DFT results

## monoclinic Tl₄TiS₄ in P2₁/c, No. 14
r2SCAN+rVV10 results
volume per atom: 27.8 A^3/atom

## trigonal MgMn₂GaSiTe₆ in P31c, No. 159
r²SCAN results
volume per atom: 27.9 A^3/atom

## Nb2Se in C2/m
r²SCAN results
volume per atom: 20.9 A^3/atom

## CsAgTe in P-1, no spin
r2SCAN+rVV10 results
volume per atom: 38.5 A^3/atom

## chalcopyrite BeGeP₂
r²SCAN results
volume per atom: 17.5 A^3/atom

## orthorhombic RbY₃(CN₂)₅ in Pnna, No. 52
r²SCAN results
volume per atom: 16.3 A^3/atom

## rhombohedral CrSnTe₂ in R-3m, No. 166
r2SCAN+rVV10 results
volume per atom: 27.1 A^3/atom

## tetragonal RbLiCN₂ in P4/nmm, No. 129
r2SCAN+rVV10 results
volume per atom: 16.0 A^3/atom

## PrBi8Fe7(BO3)16 in R-3
r2SCAN+U results
volume per atom: 11.1 A^3/atom

## rhombohedral Ca₁₅ThSn₁₆O₄₈ in R3, No. 146
B3LYP results
volume per atom: 13.9 A^3/atom

## trigonal NaCe₂Y₅Th₂N₁₀ in P3m1, No. 156
r²SCAN results
volume per atom: 15.7 A^3/atom

## orthorhombic Cs₂₀Ag₈BiCu₂Ta₉Te₄₀ in F222, No. 22
r2SCAN+rVV10 results
volume per atom: 39.9 A^3/atom